H at an interstitial site in amorphous In-Zn oxide (In:Zn = 5:1 at. ratio), realization no. 2 of the 174-atom cell, electron chemical potential at the CBM, atomic reference ½H2; DD-PBE0 (remark: a learned potential made the glass; the activation energy is too high, to judge by measurements); E_form,min + E_mig (long-range), charge +1: -0.17 eV
interstitial H in amorphous Ga-Zn oxide (Ga:Zn = 1:5), mean over samples, Fermi level at the conduction band minimum, against ½H2; HSE06 (relaxed in HSE06) (remark: a learned potential made the glass; the activation energy is too high, to judge by measurements); E_form,min + E_mig (long-range), charge +1: 0.46 eV
V_O in a-In-Ga-Zn-O (In:Ga:Zn = 3:1:2), realization no. 5 of the 168-atom cell, electron chemical potential at the CBM, atomic reference ½O2; HSE06 (relaxed in HSE06) (remark: a learned potential made the glass; not checked against measurements; the highest saddle's energy is only estimated); E_form,min + E_mig (long-range), charge +2: 3.14 eV
an O vacancy in amorphous In-Ga-Zn oxide (In:Ga:Zn = 1:4:1), 174-atom sample no. 7, Fermi level at the conduction band minimum, against ½O2; HISS (remark: a learned potential made the glass; not checked against measurements); E_form,min + E_mig (long-range), charge +2: 5.69 eV
interstitial H in amorphous In-Ga oxide (In:Ga = 3:1), 180-atom sample no. 2, Fermi level at the conduction band minimum, against ½H2; HSE06 (relaxed in HSE06) (remark: a learned potential made the glass; the activation energy is too high, to judge by measurements); E_form,min + E_mig (long-range), charge +1: -0.09 eV
V_O in a-In-Ga-Zn-O (In:Ga:Zn = 1:3:2), realization no. 2 of the 168-atom cell, electron chemical potential at the CBM, atomic reference ½O2; DD-PBE0 (remark: a learned potential made the glass; not checked against measurements); E_form,min + E_mig (long-range), charge +2: 5.56 eV
H at an interstitial site in amorphous In-Ga-Zn oxide (In:Ga:Zn = 3:2:1 at. ratio), realization no. 2 of the 174-atom cell, electron chemical potential at the CBM, atomic reference ½H2; DD-PBE0 (remark: a learned potential made the glass; the activation energy is too high, to judge by measurements); E_form,min + E_mig (long-range), charge +1: 0.30 eV
H at an interstitial site in amorphous Ga-Zn oxide (Ga:Zn = 1:2 at. ratio), realization no. 4 of the 156-atom cell, electron chemical potential at the CBM, atomic reference ½H2; hybrid DFT (HSE06) (remark: a learned potential made the glass; the activation energy is too high, to judge by measurements); E_form,min + E_mig (long-range), charge +1: 0.70 eV
H at an interstitial site in amorphous In-Ga-Zn oxide (In:Ga:Zn = 5:1:3 at. ratio), realization no. 1 of the 168-atom cell, electron chemical potential at the CBM, atomic reference ½H2; DFT (r2SCAN) (remark: a learned potential made the glass; the activation energy is too high, to judge by measurements); E_form,min + E_mig (long-range), charge +1: -0.29 eV
oxygen vacancy in amorphous In–Ga–O (In:Ga = 1:1), realization no. 5 of the 180-atom cell, electron chemical potential at the CBM, atomic reference ½O2; HISS (remark: a learned potential made the glass; not checked against measurements); E_form,min + E_mig (long-range), charge +2: 4.32 eV
H at an interstitial site in amorphous In-Ga-Zn oxide (In:Ga:Zn = 1:2:1 at. ratio), realization no. 2 of the 171-atom cell, electron chemical potential at the CBM, atomic reference ½H2; HISS (remark: a learned potential made the glass; the activation energy is too high, to judge by measurements; the highest saddle's energy is only estimated); E_form,min + E_mig (long-range), charge +1: 0.58 eV
an O vacancy in amorphous InGaZnO4 of low density (5.53 g/cm³), 168-atom sample no. 6, Fermi level at the conduction band minimum, against ½O2; HSE06 (relaxed in HSE06) (remark: a learned potential made the glass; not checked against measurements); E_form,min + E_mig (long-range), charge +2: 3.79 eV
H at an interstitial site in amorphous In-Sn-Zn oxide (In:Sn:Zn = 3:1:2 at. ratio), realization no. 1 of the 145-atom cell, electron chemical potential at the CBM, atomic reference ½H2; HISS (remark: a learned potential made the glass; the activation energy is too high, to judge by measurements); E_form,min + E_mig (long-range), charge +1: 0.30 eV
H at an interstitial site in amorphous In-Ga-Zn oxide (In:Ga:Zn = 2:1:1 at. ratio), realization no. 7 of the 171-atom cell, electron chemical potential at the CBM, atomic reference ½H2; hybrid DFT (HSE06) (remark: a learned potential made the glass; the activation energy is too high, to judge by measurements); E_form,min + E_mig (long-range), charge +1: 0.06 eV
H at an interstitial site in amorphous In-Ga-Zn oxide (In:Ga:Zn = 2:1:2 at. ratio), realization no. 7 of the 161-atom cell, electron chemical potential at the CBM, atomic reference ½H2; DFT (r2SCAN) (remark: a learned potential made the glass; the activation energy is too high, to judge by measurements); E_form,min + E_mig (long-range), charge +1: -0.16 eV
H at an interstitial site in amorphous In-Ga oxide (In:Ga = 1:5 at. ratio), realization no. 3 of the 180-atom cell, electron chemical potential at the CBM, atomic reference ½H2; HSE06 (relaxed in HSE06) (remark: a learned potential made the glass; the activation energy is too high, to judge by measurements); E_form,min + E_mig (long-range), charge +1: 0.75 eV
interstitial hydrogen in amorphous Ga2O3, realization no. 7 of the 180-atom cell, electron chemical potential at the CBM, atomic reference ½H2; hybrid DFT (HSE06) (remark: a learned potential made the glass; the activation energy is too high, to judge by measurements); E_form,min + E_mig (long-range), charge +1: 1.06 eV
H at an interstitial site in amorphous In-Zn oxide (In:Zn = 1:1 at. ratio), realization no. 6 of the 162-atom cell, electron chemical potential at the CBM, atomic reference ½H2; DFT (r2SCAN) (remark: a learned potential made the glass; the activation energy is too high, to judge by measurements); E_form,min + E_mig (long-range), charge +1: -0.23 eV
H at an interstitial site in amorphous In-Ga-Zn oxide (In:Ga:Zn = 2:3:1 at. ratio), realization no. 2 of the 174-atom cell, electron chemical potential at the CBM, atomic reference ½H2; DFT (r2SCAN) (remark: a learned potential made the glass; the activation energy is too high, to judge by measurements); E_form,min + E_mig (long-range), charge +1: 0.03 eV
H at an interstitial site in amorphous Ga-Zn oxide (Ga:Zn = 5:1 at. ratio), realization no. 3 of the 174-atom cell, electron chemical potential at the CBM, atomic reference ½H2; DD-PBE0 (remark: a learned potential made the glass; the activation energy is too high, to judge by measurements); E_form,min + E_mig (long-range), charge +1: 1.66 eV
interstitial H in amorphous In-Zn oxide (In:Zn = 1:2), 156-atom sample no. 4, Fermi level at the conduction band minimum, against ½H2; DD-PBE0 (remark: a learned potential made the glass; the activation energy is too high, to judge by measurements); E_form,min + E_mig (long-range), charge +1: 0.21 eV
an O vacancy in amorphous In2O3, 180-atom sample no. 6, Fermi level at the conduction band minimum, against ½O2; DFT (r2SCAN) (remark: a learned potential made the glass; not checked against measurements; corrected for the glass's own relaxation); E_form,min + E_mig (long-range), charge +2: 2.23 eV
H at an interstitial site in amorphous In-Zn oxide (In:Zn = 2:1 at. ratio), realization no. 4 of the 168-atom cell, electron chemical potential at the CBM, atomic reference ½H2; HSE06 (relaxed in HSE06) (remark: a learned potential made the glass; the activation energy is too high, to judge by measurements); E_form,min + E_mig (long-range), charge +1: -0.20 eV
V_O in a-In-Ga-Zn-O (In:Ga:Zn = 4:1:1), realization no. 2 of the 174-atom cell, electron chemical potential at the CBM, atomic reference ½O2; HISS (remark: a learned potential made the glass; not checked against measurements; corrected for the glass's own relaxation); E_form,min + E_mig (long-range), charge +2: 4.29 eV